| Formula | Space group | System | Theory | Remark | Surface formation energy [J m⁻²] |
|---|---|---|---|---|---|
| PtPd2Ag6(100) slab | C2/m | d_slab = 8.4 Å | HSE06 | doubtful: it includes the strain energy of another functional's geometry | 1.11 |
| ordered HgS0.5Te0.5(110) slab | I-42d | d_slab = 4.4 Å | HSE06 | doubtful: it includes the strain energy of another functional's geometry | 0.08 |
| La3NTeSe(010) slab | P2_1/m | d_slab = 6.3 Å | PET-OMAD-S (machine-learned potential) | - | 0.76 |
| CsYCdBr6(11-20) slab | P312 | d_slab = 14.3 Å | PET-OMAD-S (machine-learned potential) | - | 0.14 |
| Mg2Si | Fm-3m | (311) surface, 5.7 Å film | PET-OMat-S (machine-learned potential) | - | 1.12 |
| AgSbS(100) slab | Pnma | d_slab = 18.5 Å | r2SCAN+D3(BJ)-ATM | - | 0.39 |
| AuGaTe3(010) slab | P-1 | d_slab = 6.4 Å | BLYP | doubtful: it includes the strain energy of another functional's geometry | -0.01 |
| Y3IrNi2Al3(10-10) slab | P-62m | d_slab = 18.1 Å | PBEsol | - | 1.62 |